First-principles data

CdI2-type hafnium(IV) telluride
functional: r2SCAN+rVV10
IP of the freestanding monolayer: 4.82 eV
ΔE_vac across an isolated layer: 0.00 eV
computed band gap shift of the free-standing single layer relative to the bulk: 0.00 eV
areal magnetization of an isolated monolayer: 0 μB per nm²
energy of exfoliation: 19.9 meV Å⁻²